First-principles data

formula & symmetry & system & functional & remark & result \\
\hline
AlBN₂ & #8 & biaxially strained by -0.5% in the (001) plane & r²SCAN+rVV10 & doubtful & hole eff. mass (directional harmonic avg.) 0.934 m₀ \\
AuAsP₂Se₇ & #5 & - & r²SCAN+rVV10 & doubtful & hole eff. mass (directional harmonic avg.) 0.877 m₀ \\
GaAlP₂ & #156 & - & PBEsol+D3(BJ) & - & hole eff. mass (directional harmonic avg.) 0.302 m₀ \\
CdZrO₂Br₂ & #99 & at 1 GPa & LDA & doubtful & hole eff. mass (directional harmonic avg.) 1.316 m₀ \\
Cd₂Zn₂S₃Se & #156 & +3.6% axial strain in the [1-100] direction & PBEsol & - & hole eff. mass (directional harmonic avg.) 0.329 m₀; strain energy E_s 5.153 meV per atom; σ_uniaxial (tensile > 0) 2.165 GPa \\
InGa3As4 & R3m & on the lattice of InGa3P4 & PBE & - & hole eff. mass (directional harmonic avg.) 0.108 m₀ \\
InGa₂N₃ & #8 & +2% (100) biaxial strain, out-of-plane dimension fixed & PBE & doubtful: the gap is so narrow that the bands may be inverted & hole eff. mass (directional harmonic avg.) 0.120 m₀ \\
Ge₃Si₃N₈ & #174 & - & GLLB-SC & doubtful & hole eff. mass (directional harmonic avg.) 9.058 m₀ \\
WMo3S7Te & P3m1 & - & GFN1-xTB (tight binding) & - & hole eff. mass (directional harmonic avg.) 0.951 m₀ \\
CuAu-ordered Ga₂AsP & - & biaxially strained by -4.5% in the (001) plane & PW91 & - & hole eff. mass (directional harmonic avg.) 0.138 m₀; strain energy E_s 37.55 meV per atom; mean in-plane normal stress in the tension-positive convention -6.380 GPa \\
ScInGa₂O₆ & #146 & - & PBE & doubtful & hole eff. mass (directional harmonic avg.) 1.897 m₀ \\
InAuS₃ & #9 & biaxially strained by +0.75% in the (001) plane & PBEsol & doubtful & hole eff. mass (directional harmonic avg.) 1.417 m₀ \\
BaCaTi₂O₆ & #121 & - & PBE+U & doubtful & hole eff. mass (directional harmonic avg.) 1.364 m₀ \\
SnGeC₂ & #8 & - & TASK & - & hole eff. mass (directional harmonic avg.) 0.354 m₀ \\
Cd₂HgF₆ & #164 & - & LDA & - & hole eff. mass (directional harmonic avg.) 2.990 m₀ \\
Zn₈S₅Se₃ & #156 & - & PBEsol & - & hole eff. mass (directional harmonic avg.) 0.386 m₀; Hill shear modulus 32.07 GPa; Young's modulus E in the Hill approximation 83.92 GPa; elastic modulus C11 118.5 GPa; elastic modulus C12 55.45 GPa \\
Sc2InGaO6 & R3 & +1% biaxial strain in the (0001) plane & LDA & doubtful & hole eff. mass (directional harmonic avg.) 2.485 m₀ \\
In2GaAlO6 & R3 & -4.5% biaxial strain in the (0001) plane, other dimensions held & PBEsol & doubtful & hole eff. mass (directional harmonic avg.) 2.114 m₀ \\
TiSiN₂O & #9 & at 8 GPa & r²SCAN & doubtful & hole eff. mass (directional harmonic avg.) 3.347 m₀ \\
tungsten sulfide selenide & #187 & biaxially strained by +2.4% in the (0001) plane & GFN1-xTB (tight binding) & - & hole eff. mass (directional harmonic avg.) 0.663 m₀; strain energy E_s 13.49 meV per atom; mean in-plane normal stress in the tension-positive convention 4.842 GPa \\
YLaSi₂O₇ & #5 & - & PBE & doubtful & hole eff. mass (directional harmonic avg.) 2.411 m₀ \\
cubic lead(II) titanate & - & - & PBE & - & hole eff. mass (directional harmonic avg.) 0.449 m₀ \\
InGaO₃ & #161 & biaxially strained by +3% in the (11-20) plane & PW91 & doubtful & hole eff. mass (directional harmonic avg.) 1.507 m₀ \\
MgSn₂GeO₄ & #8 & - & rev-vdW-DF2 & - & hole eff. mass (directional harmonic avg.) 1.467 m₀ \\